Computed values

[r2SCAN+rVV10] B2 NiMn [Pm-3m, cubic]: average DOS within approximately ±0.4 eV of the Fermi level = 0.501 states/eV per atom, spin polarization near EF = -37.96 %, maximum spin magnetic moment on a single atom = 3.834 μB
[DFT (LDA)] YZnIn6 [P4/mmm, tetragonal]: average DOS within approximately ±0.4 eV of the Fermi level = 0.505 states/eV per atom
[DFT (LDA)] Sc3Si5 [P31m, trigonal], neutral interstitial Sc, 24-atom supercell (remark: doubtful: the average over energy may be far from the value at the Fermi level itself, and can even change the other way): average DOS within approximately ±0.4 eV of the Fermi level = 0.442 states/eV per atom
[DFT (PBEsol)] aluminum (Al) [P4_132, cubic]: average DOS within approximately ±0.4 eV of the Fermi level = 0.393 states/eV per atom
[r2SCAN+D3(BJ)-ATM] MgPd4In3 [I4/mmm, tetragonal]: average DOS within approximately ±0.4 eV of the Fermi level = 0.324 states/eV per atom
[BEEF-vdW] Pt2SnSi2 [P6_3/mmc, hexagonal]: average DOS within approximately ±0.4 eV of the Fermi level = 0.326 states/eV per atom
[DFT (r2SCAN)] B2 TiCo [Pm-3m, cubic], substitutional Ag impurity at the Ti site, 1/16 substitution: average DOS within approximately ±0.4 eV of the Fermi level = 0.534 states/eV per atom, spin polarization near EF = 65.31 %, net spin magnetisation per cell = 12.52 μB, maximum spin magnetic moment on a single atom = 1.394 μB
[DFT (PBEsol)] InGa2AsSb2 [P3m1], neutral As-on-Sb antisite (next to 4 Ga), 24-atom cell: average DOS within approximately ±0.4 eV of the Fermi level = 0.100 states/eV per atom